Calculated properties

We ran SevenNet-l3i5 (machine-learned potential) on Zn2HfZrO6 (Fm-3m) and found that its lowest optical phonon at the zone centre (negative if imaginary) is -284.9 cm⁻¹.